First-principles data

clean c-TaN(100) substrate, distorted, after CO2 adsorption, not dissociated, surface concentration 0.65E14 cm-2 | vdW-DF2 (remark: the thin slab distorts; the surface is metastable, as it has a lower form; a bond of the surface opens) | shortest O_ads–Ta_surf bond distance: 2.00 Å